First-principles data

compound; space group; system; theory; remark; result
Ge-I; -; point defect Hg_{Ge}, net spin 1 μB at charge -1 and 0 μB at charge -2; HISS; such values missed their lab check; "emission width at 0 K (electron capture at charge -1) 0.09 eV; emission width at 0 K (hole capture at charge -2) 0.06 eV"
β-Ga2O3; C2/m, no. 12; V_{O}-H_{i} associate, on the O site with 4 Ga neighbours at a mean 2.01 Å, net spin 0 μB at charge +3 and 1 μB at charge +2, in a metastable form at charge +2; DD-r2SCAN; "one charge is never the lowest (negative U); the pair isn't bound at some charges; the host also self-traps holes; such values missed their lab check"; emission width at 0 K (hole capture at charge +2) 0.47 eV
monoclinic HfO2; P21/c; interstitial H next to interstitial H, net spin 1 μB at charge -1 and 0 μB at charge -2, in a metastable form at charge -1; HISS; "one charge is never the lowest (negative U); it has rearranged away from the named sites; the pair isn't bound at some charges; such values missed their lab check"; emission width at 0 K (electron capture at charge -1) 0.61 eV
c-Si; -; point defect Ge_{i}, net spin 1 μB at charge +1 and 0 μB at charge 0, in a metastable form at charge +1; HISS; "one charge is never the lowest (negative U); such values missed their lab check"; "emission width at 0 K (electron capture at charge +1) 0.13 eV; emission width at 0 K (hole capture at charge 0) 0.12 eV"
α-quartz O2Si; -; point defect Te_{O}, net spin 1 μB at charge +1 and 0 μB at charge 0; DD-r2SCAN; such values missed their lab check; "emission width at 0 K (electron capture at charge +1) 0.60 eV; emission width at 0 K (hole capture at charge 0) 0.59 eV"
4H-SiC; P63mc; interstitial Ag, net spin 1 μB at charge 0 and 0 μB at charge -1, in a metastable form at charge 0; DD-r2SCAN; "one charge is never the lowest (negative U); such values missed their lab check"; "emission width at 0 K (electron capture at charge 0) 0.38 eV; emission width at 0 K (hole capture at charge -1) 0.42 eV"
zinc-blende Si0.5Ge0.5; F-43m, no. 216; C_{Si}-V_{Si} associate, an ordered alloy, net spin 1 μB at charge -1 and 0 μB at charge -2; DD-r2SCAN; "the spin is unsure; the same atoms are lower as another defect; a lower electronic state was found; such values missed their lab check"; emission width at 0 K (hole capture at charge -2) 0.07 eV
wurtzite GaN; P63mc; Os on Ga's site, net spin 2 μB at charge +3 and 1 μB at charge +2; DD-r2SCAN; such values missed their lab check; emission width at 0 K (electron capture at charge +3) 0.38 eV